Crystal	System	Theory	Remark	Result
m-Hf0.5Zr0.5O2 (111) slab in vacuum (P21/c, 5 cation layers)	layered Hf/Zr ordering, 3 adsorbed HCl per face, 49 Å² surface cell	r²SCAN on r²SCAN+rVV10 geometries	not checked against measurements; sensitive to the arrangement of H	abs(E_vac(top face) − E_vac(bottom face)) 0.01 eV
β-gallia	Cd_Ga, octahedral Ga site, -1 charge state, phonon-carrier scattering neglected, defect concentration 1×10²⁰ cm⁻³, lattice parameters b < c < a	PBEsol (partly with r²SCAN force constants) + T-matrix and Boltzmann transport	the same calculation in r2SCAN missed its lab check on dopants that give free carriers; the defect's scattering is probably a little low	a-axis phonon thermal conductivity at 300 K 10.6 W m-1 K-1; phonon thermal conductivity in the b direction at 300 K 17.4 W m-1 K-1; lattice thermal conductivity κL along c* at 300 K 13.7 W m-1 K-1